First-principles data

Within DFT (r2SCAN), monoclinic NbTaMg2N4 [P2/m] is found to have a unscreened plasma energy of free electrons of 5.19 eV, a least unscreened plasma energy over polarisations of 2.67 eV, a lowest plasmon of 2.03 eV, a width of clear window above plasmon of 0.30 eV, a sunlight absorbed by an opaque piece of 50 % and a daylight through a 10 nm film of 86 %.

SrYbAsI [R3m] was studied in r²SCAN+rVV10, where its nearest neighbours (Yb–As) equals 2.89 Å, its nearest neighbours (Sr–As) equals 3.05 Å and its nearest neighbours (Yb–I) equals 3.33 Å.

Within r²SCAN+rVV10 shifted to the HSE06 gap, monoclinic La3CsCBr6 [C2/m] is found to have a refractive index at 589 nm (at 30° from c) of 1.73, a refractive index at 589 nm (at 29° from a) of 1.78 and a refractive index at 589 nm (along b) of 2.46.

KLiBeCl4 [P21/m] was studied in r²SCAN shifted to the HSE06 gap, where its onset of direct absorption at 1 per μm equals 7.27 eV, its calculated onset above band gap equals 0.62 eV, its onset of direct absorption at 10 per μm equals 7.95 eV, its direct absorption at 589 nm equals 0.00 per μm and its efficiency of an ideal solar cell 0.5 μm thick by direct absorption equals 0.0 %.